Simulation summary

| formula | symmetry | system | method | substitution energy E_sub [eV] |
|---|---|---|---|---|
| LaSF | P-6m2 | O substituting for F, 1 in 18 | r2SCAN+rVV10 | 2.96 |
| Ag2Cl6Hf | - | Ag-site Zn (ZnAg) in a sheet, 1 in 8 | PBEsol | 0.16 |
| B2BaO6Sc | No. 148 | B-site Ge (GeB), 1 in 8 | r²SCAN | 1.93 |
| BaLaO5Ti2 | No. 123 | Ba-site Ca (CaBa), 1 in 4 | PBEsol | 0.54 |